Calculated properties

[PBEsol] Ni2Si (Pnma), -2.25% biaxial strain in the (100) plane: density of states within about 0.4 eV of the Fermi level = 0.377 states/eV per atom, energy relative to the unstrained cell = 11.03 meV/atom, mean in-plane stress, positive in tension = -7.466 GPa